We ran ωB97M-V//ωB97X-D3(BJ) on TiH2⁻ formation by gas-phase elimination of atomic F from TiH2F⁻ (remark: not checked against measurements; a ground state's spin is unsure) and found that its D(0 K) is 6.88 eV.

When the sublimation In2(C6H14NO)2(Me)4(s) → In2(C6H14NO)2(Me)4(g) (C6H14NO has SMILES CNCC(C)(C)C[O-]) (hypothetical molecular crystal built by substitution into the Al analogue's structure, P21/c, 2 f.u. per primitive cell) is calculated with PBE0-D4//rev-vdW-DF2 (remark: the same calculation in rev-vdW-DF2 missed its lab check on differences between like compounds), the static-lattice sublimation energy is 121.2 kJ mol⁻¹, the heat of sublimation at 298 K (approximated as static energy − 2RT) is 116.3 kJ mol⁻¹ and the D4 dispersion correction to the static sublimation energy is 126.8 kJ mol⁻¹.

We ran r2SCAN on a Zn atom (bonded to 4 O; 2.68 Å from the defect) at interstitial H (charge +1; as a hydroxyl; nearest metals Ga at 2.5 Å, In at 2.6 Å, Zn at 2.7 Å, Ga at 2.9 Å and Ga at 3.3 Å) in amorphous In-Ga-Zn-O (In:Ga:Zn = 1:3:2) (remark: such values missed their lab check; a learned potential made the glass; the sign means little, as η is near 1) and found that its zinc-67 quadrupolar coupling C_Q is 24.9 MHz and its quadrupolar asymmetry parameter ηQ is 0.96.

When the reaction Cl* + MoOCl4 → MoOCl5* (bound by one of its O in the place of that Cl) on chlorinated monoclinic HfO2(-111), with 2.3 terminal Cl and 6.9 bridging Cl per nm² (1.31 nm² cell) is calculated with ωB97M-V//r²SCAN+rVV10 (remark: not checked against measurements; includes the strain of a crowded layer), the E(adsorbed products) − E(separated reactants) is 0.27 eV.

When solid Cu2(C6H10)2(C2O4) (C6H10 has SMILES CCC#CCC, C2O4 has SMILES O=C([O-])C(=O)[O-]) (molecular crystal in the P21/c structure, primitive cell of 2 formula units) is calculated with r²SCAN-D4//rev-vdW-DF2 (remark: the same calculation in rev-vdW-DF2 missed its lab check on differences between like compounds; melting and decomposition are ignored; this method overstates metal-organics' vapor pressures, on average over tenfold), the decimal logarithm of the saturated vapour pressure in Pa at 25 °C is -9.0, the decimal logarithm of the saturated vapour pressure in Pa at 150 °C is -0.2, the decimal logarithm of the saturated vapour pressure in Pa at 200 °C is 2.0, the decimal logarithm of the saturated vapour pressure in Pa at 250 °C is 3.7 and the T_sub(P_vap = 1 Torr) is 477 K.

We ran PBE0-D3(BJ)//ωB97X-D3(BJ) on the gas-phase dissociative ionization e⁻ + ZnF(acac) → ZnF⁺ + acac + 2 e⁻ (acac: acetylacetonato) (remark: not checked against measurements) and found that its thermochemical threshold Eth(0 K) is 13.48 eV.

When the gas-phase dissociation BMe2(SiCl3)⁺ → BMe2 + SiCl3⁺ is calculated with ωB97M-V//ωB97X-D3(BJ) (remark: not checked against measurements), the D(0 K) is 2.50 eV.

We ran scalar-relativistic LDA on an isolated system of one neutral palladium atom and one neutral indium atom (lowest state found, referenced to the free atoms) (remark: not checked against measurements) and found that its interaction energy at a separation of 1.4 Å is 41.75 eV, its interaction energy at a separation of 1.5 Å is 25.39 eV, its interaction energy at a separation of 1.6 Å is 14.77 eV, its interaction energy at a separation of 1.8 Å is 3.457 eV, its interaction energy at a separation of 2 Å is -1.119 eV and its interaction energy at a separation of 2.2 Å is -2.770 eV.

When an H atom (of a hydroxyl; nearest O at 0.991 and 1.67 Å; its O has In at 2.08 Å (which has 5 O), In at 2.13 Å (6 O)) at interstitial H (charge -1; as a hydroxyl; nearest metals Ga at 2.4 Å, In at 2.6 Å, In at 2.6 Å, In at 2.6 Å and In at 2.9 Å) in amorphous In-Ga-Zn-O (In:Ga:Zn = 2:2:1) is calculated with LAK on r²SCAN geometries (remark: such values missed their lab check, which had only other elements; a learned potential made the glass; it may ionize in a larger cell; metals trap two of the electrons, and in HSE06 such forms are almost never as stable as charge +1), the nuclear quadrupole coupling constant C_Q of ²H is 0.205 MHz and the quadrupolar asymmetry parameter ηQ is 0.06.

We ran r²SCAN-D4//PBE0-D3(BJ) on gaseous HfBr2 and found that its energy of the triplet relative to the singlet is 14.5 kJ mol⁻¹.

When a C atom (in C8H23HfN4; bonded to 2 H, N and C; one of 2 alike) of the adsorbed product of the step O-Hf(NEtMe)3* + Me2NNH2 → O-Hf(NEtMe)2(NHNMe2)* + HNEtMe (earlier: Hf(NEtMe)4 binds at O-H and loses NEtMe as HNEtMe) on (101) surface of α-cristobalite SiO2 with a single-silanol density of 4.9 nm⁻² (0.61 nm⁻² coverage) is calculated with r²SCAN ΔSCF on r²SCAN+rVV10 geometries (remark: not checked against measurements; the product may have lower forms), the carbon 1s core-electron binding energy shift (ΔCEBE) from C bonded to 2 H, N and C in gaseous tetrakis(ethylmethylamino)hafnium is -0.32 eV, the initial-state part of the C 1s shift (relative to C bonded to 2 H, N and C in gaseous Hf(NEtMe)4) is 0.31 eV and the final-state (screening) part of the C 1s shift (relative to C bonded to 2 H, N and C in gaseous Hf(NEtMe)4) is -0.63 eV.

We ran CCSD(T)//ωB97X-D3(BJ) on gaseous InBrI (name: bromoiodoindium) (remark: not checked against measurements; probably a little low, as the bonds to iodine come out too short) and found that its VEA is 2.69 eV and its anion vertical electron detachment energy (VEDE) is 3.60 eV.